DFT results

Ni2Cu7Sn3 [Imm2] by MACE-MPA-0 (machine-learned potential) → softest optical mode frequency at q = 0 (negative if unstable) 74.99 1/cm
Al$_{2}$Cu$_{6}$CoRh$_{3}$ [Cm] by SevenNet-0 (machine-learned potential) → softest optical mode frequency at q = 0 (negative if unstable) 74.38 1/cm
SnCoLa [P4/nmm] by MACE-MPA-0 (machine-learned potential) → softest optical mode frequency at q = 0 (negative if unstable) 53.14 1/cm
CoMnN$_{2}$ [I$\bar{4}$2d] by PET-OMat-S (machine-learned potential) → softest optical mode frequency at q = 0 (negative if unstable) 39.28 1/cm
La2CoN3 [Immm] by PBEsol → softest optical mode frequency at q = 0 (negative if unstable) 115.4 1/cm
MgSn$_{2}$PbS$_{4}$ [P2/m] by PET-OMAD-S (machine-learned potential) → softest optical mode frequency at q = 0 (negative if unstable) 35.54 1/cm
Ni$_{2}$PtCoSi$_{5}$ [P3m1] by PET-OMat-S (machine-learned potential) → softest optical mode frequency at q = 0 (negative if unstable) 62.33 1/cm
Rb$_{3}$SbF$_{6}$ [R3] by SevenNet-l3i5 (machine-learned potential) → softest optical mode frequency at q = 0 (negative if unstable) 74.38 1/cm
VNbTi$_{2}$O$_{8}$ [P2/m] by MACE-MPA-0 (machine-learned potential) → softest optical mode frequency at q = 0 (negative if unstable) -85.83 1/cm
SnLi$_{4}$SiS$_{6}$ [Cm] by PET-OMat-S (machine-learned potential) → softest optical mode frequency at q = 0 (negative if unstable) 70.17 1/cm
RhCoFeV [Pmmm] by PET-OMat-S (machine-learned potential) → softest optical mode frequency at q = 0 (negative if unstable) 148.9 1/cm
CoFe$_{2}$Pt$_{3}$ [Pmm2] by PET-OMat-S (machine-learned potential) → softest optical mode frequency at q = 0 (negative if unstable) 51.12 1/cm
chalcopyrite lithium gallium ditelluride by PBEsol → softest optical mode frequency at q = 0 (negative if unstable) 41.82 1/cm, ε$_{∞}$ (isotropic average) 7.576, directionally averaged long-wavelength refractive index 2.752
BaZnHgGa2 [Imm2] by PBEsol → softest optical mode frequency at q = 0 (negative if unstable) 56.08 1/cm
CuCd$_{7}$ [Fmmm] by PET-OMat-S (machine-learned potential) → softest optical mode frequency at q = 0 (negative if unstable) 22.87 1/cm
Ni$_{3}$PdTi$_{2}$HfP$_{4}$ [Pm] by MACE-MPA-0 (machine-learned potential) → softest optical mode frequency at q = 0 (negative if unstable) 97.16 1/cm
Cs2KIrO6 [Fm-3m] by LDA → softest optical mode frequency at q = 0 (negative if unstable) 72.65 1/cm
CaRh3Si2 [P6/mmm] by LDA → softest optical mode frequency at q = 0 (negative if unstable) 91.85 1/cm
PtRh$_{7}$ [Fmm2] by PET-OMat-S (machine-learned potential) → softest optical mode frequency at q = 0 (negative if unstable) 108.2 1/cm
AgCu [P4/mmm] by PET-OMAD-S (machine-learned potential) → softest optical mode frequency at q = 0 (negative if unstable) 152.9 1/cm
C$_{28}$H$_{14}$Cl$_{2}$N$_{4}$ [P$\bar{1}$], +0.75% equibiaxial strain in (001) by r2SCAN+D3(BJ) → softest optical mode frequency at q = 0 (negative if unstable) 47.31 1/cm
Co$_{7}$Mo$_{3}$W$_{2}$Ti [R3m] by PET-OMat-S (machine-learned potential) → softest optical mode frequency at q = 0 (negative if unstable) 41.85 1/cm
LiTaPtZn [F-43m] by PET-OMat-S (machine-learned potential) → softest optical mode frequency at q = 0 (negative if unstable) 155.3 1/cm
Ni$_{4}$PdCo$_{2}$ [I4mm] by MACE-MPA-0 (machine-learned potential) → softest optical mode frequency at q = 0 (negative if unstable) 86.66 1/cm